compound; symmetry; case; theory; remark; result
NiAs-type SnCu; -; +3% shear strain between [0001] and [11-20]; HSE06; without LO-TO splitting; highest zone-center phonon 225 cm-1
Cd3Ag3Al2; P-62m; -; optB88-vdW; -; density of states within about 0.2 eV of the Fermi level 0.298 states/eV per atom
DyYTi₄Co₄; #65; -; MACE-MPA-0 (machine-learned potential); -; "transverse speed of sound in a polycrystal 2.670 km/s; elastic Debye temperature 345.8 K"
HfRhPdZn; I-4m2; -; SCAN; -; calculated band gap 0.00 eV
AuSiAs; #160; -; PET-OMAD-S (machine-learned potential); -; formation energy 0.00 eV/atom
LiPbNO; #160; -; PBEsol; -; lowest optical phonon at the zone centre (negative if imaginary) 91.96 cm⁻¹
GeSiO₄; #65; at 6 GPa; PBEsol; -; "lowest optical phonon at the zone centre (negative if imaginary) 163.6 cm⁻¹; mean lattice thermal conductivity at 300 K 59.49 W/(m K); mean lattice thermal conductivity at 300 K with a single isotope of each element 62.84 W/(m K)"
Pd2InF8; C2/m; -; r²SCAN; -; formation energy -1.86 eV/atom